{"compound": "Se vacancy with added H near the interface of amorphous HfO2 on monolayer WSe2", "system": "distance to interface 1 = 1.6 Å, in 1L-WSe₂", "method": "HISS", "remark": "one site in one model; the passivant doesn't stay bonded at the defect; its depth differs with its charge; the same calculation in HSE06 missed its lab check", "(+1/0) charge transition level above the VBM of monolayer WSe₂ [eV]": 0.61}